First-principles data

GeS₂Sc₃(001) surface in No. 71, thickness t = 5.6 Å by r2SCAN+SOC -> average DOS within approximately ±0.2 eV of the Fermi level 0.540 states/eV per atom
BaH₄O₄P₂ in No. 68, neutral Cuᵢ, vs. pure elements, 44 atoms/cell by MS-B86bl (remark: doubtful: it includes the strain energy of another functional's geometry) -> energy of formation 4.1 eV
AgTlS in Pnma, neutral Tl interstitial, 24-atom cell, from the pure elements by HSE06 hybrid DFT (remark: doubtful: it includes the strain energy of another functional's geometry) -> energy of formation 1.7 eV
H₂HfSe in No. 160, Sb(Se), 1 in every 16 substituted by BLYP (remark: doubtful) -> total spin moment m_s of the cell 0.248 μB, maximum site-projected spin moment 0.043 μB
AuPt₂Te₃ in No. 164, Se(Te), 1 in every 18 substituted by PET-OMat-S (machine-learned potential) -> substitution energy 0.0 eV
Cu6Zn5Al in C2/m, Pd substituting for Cu (next to 1 Al and 7 Zn), 1 in 18 by DFT (PBEsol) -> average DOS within approximately ±0.4 eV of the Fermi level 0.234 states/eV per atom
Ag₃Pt₂, (110) surface slab, ~9 Å slab cut parallel to {210} of the cubic parent structure, with Li occupying the outermost Ag sites by HSE06 hybrid DFT -> average DOS within approximately ±0.2 eV of the Fermi level 0.436 states/eV per atom
AsMoNi in No. 189, Pb(As) (3-fold site), 1 in every 9 substituted by r2SCAN+SOC (remark: doubtful: it includes the strain energy of another functional's geometry) -> substitution energy 2.9 eV